First-principles data

* IClO4 (C2/c): r²SCAN+D4 net moment 0.00 μB per atom
* C3K2LiN3S3 (Pna2_1, orthorhombic): DFT-r2SCAN net moment 0.00 μB per atom
* Li19Nb3Rh2Te5 (P4mm, tetragonal): DFT-r2SCAN net moment 0.00 μB per atom
* Bi2InLa (Cmcm, orthorhombic): DFT-r2SCAN net moment 0.00 μB per atom
* Cs2N4TaV (I-4, tetragonal): DFT (LDA) net moment 0.00 μB per atom
* ordered LiI0.5Br0.5 (Pna2_1, orthorhombic): r²SCAN+rVV10 net moment 0.00 μB per atom
* O5Sb2Si (P2_1/c, monoclinic): DFT-PBEsol net moment 0.00 μB per atom
* Ca3TlAs3 (Pnma): DFT-r2SCAN net moment 0.00 μB per atom
* GeTe4Zr (Cmc2_1, orthorhombic): HSE06+D3 net moment 0.00 μB per atom
* InMg5Si (P4/mmm, tetragonal): DFT-r2SCAN net moment 0.00 μB per atom
* LiNbO3-type ZnSnO3 (R3c): DFT-HSE06 net moment 0.00 μB per atom
* Cs2I3K5O2 (I4/mmm, tetragonal): r²SCAN+rVV10 net moment 0.00 μB per atom
* CLu2Pb (P6_3/mmc, hexagonal): DFT-r2SCAN net moment 0.00 μB per atom
* Ge2C (P42/ncm): DFT-r2SCAN net moment 0.00 μB per atom
* BiNa2Tl (Fm-3m, cubic): DFT-r2SCAN net moment 0.00 μB per atom
* K2O6PTa (Pnma, orthorhombic): r²SCAN+rVV10 net moment 0.00 μB per atom